Simulation summary

Task: estimate the DFT-r2SCAN result for the (001) surface of RbCuUS3 (Cmcm) (ending in RbCuS over S and, on the other side, ending in S over U).
Answer: mean surface energy γ 0.52 J/m2 and mean tensile surface stress τ (in-plane average) 0.5 N/m